First-principles data

Within r²SCAN, tetragonal Nb₇Ge (I4/mmm) is found to have a lattice parameter a of 4.653 Å, a unit cell dimension c of 13.05 Å, a calculated density of 8.498 g cm⁻³, an avg. NN distance rNN of 2.834 Å, a distance from germanium to the closest atom in its first coordination shell of 2.853 Å and a longest Ge bond length in the first coordination shell of 2.853 Å. Within rVV10, CuSeF (C2/m) (remark: without LO-TO splitting) is found to have a highest Γ-point phonon frequency of 410 cm^-1. BaAgCuBi2 (P4/nmm) (on the lattice of BaAgCuSb2) was studied in r²SCAN, where its avg. NN distance rNN equals 2.874 Å and its mean radius of the first coordination shell around the bismuth site equals 2.781 Å. monoclinic Mg₂MnWO₆ (P2₁/c) was studied in PBEsol, where its magnetization M equals 0.5 μB per atom.